First-principles data

DFT-r2SCAN gives a (1 0 0) slab of Ca2GeSe4 (Pnma) an ionization potential of 5.90 eV. r²SCAN+U+rVV10 predicts that the (100) surface of CuNOF4 (I4cm) has an ionization potential of 8.85 eV. r²SCAN+rVV10 gives a (0 0 1) slab of NaKSb2Se4 (P2/c) an ionization potential of 4.92 eV. DFT-r2SCAN predicts that a (0 1 0) slab of AlMgLiO3 (Imm2) has an ionization potential of 5.28 eV. r²SCAN+rVV10 predicts that a (0001) slab of 1T-stannic selenide has an ionization potential of 6.33 eV. DFT-r2SCAN gives a (0 0 1) slab of Bi2Sr4O (I4/mmm) an ionization potential of 3.39 eV. DFT-r2SCAN gives a (1 1 2) slab of zinc silicon diarsenide (P-4m2) an ionization potential of 5.16 eV. r²SCAN+rVV10 predicts that a (0 1 0) slab of GaIn4N5 (Cmc21) has an ionization potential of 5.36 eV. DFT-r2SCAN gives the (011) surface of PaTa2B3O12 (C2/c) an ionization potential of 7.13 eV. r²SCAN+rVV10 predicts that a (1 0 -1) slab of TiNa2Se3 (C2/m) has an ionization potential of 5.29 eV. r²SCAN+rVV10 predicts that a (0 0 1) slab of MgNa2SiS4 (C2/c) has an ionization potential of 5.91 eV. DFT-r2SCAN predicts that a (1 0 0) slab of Al2GaP3 (Amm2) has an ionization potential of 5.51 eV. DFT-r2SCAN gives a (0 0 1) slab of Ni3MgO7 (P-1) (ISPIN = 1) an ionization potential of 6.17 eV. r²SCAN+U gives a (1 0 0) slab of ferric niobate (Pbcn) an ionization potential of 7.89 eV. DFT-r2SCAN gives a (1 1 0) slab of TaSc3O7 (C2/m) an ionization potential of 6.44 eV. r²SCAN+rVV10 predicts that a (0001) slab of CrN2H2 (P63/mmc) (ISPIN = 1) has an ionization potential of 2.88 eV.